gaseous CoI(CO)3⁺, doublet, cation of: tricarbonyliodocobalt by ωB97X-D3(BJ) (remark: a ground state's spin is unsure) -> largest C–Co–I bond angle 180 degrees